First-principles data

Q: What does r²SCAN give for the (10-1) surface of Ag12PbMg5Ge6Se24 (C2) (remark: perhaps lowered by a distortion)?
A: The surface energy σ is 0.40 J/m^2.

Task: estimate the r²SCAN result for a (131)-oriented surface of orthorhombic Ti<sub>2</sub>Ge<sub>3</sub>Si (C222<sub>1</sub>).
Answer: surface energy σ 1.44 J/m^2

Q: What does r2SCAN+rVV10 give for the (110) surface of Ta (Pm-3n)?
A: The surface energy σ is 2.97 J/m^2.
Experimentally, Ta (bcc, Im-3m) has a mean surface energy of 2.8 J/m².

Q: What does r²SCAN give for a (10-12)-oriented surface of hexagonal SrAlSi (P-6m2)?
A: The surface energy σ is 0.94 J/m^2.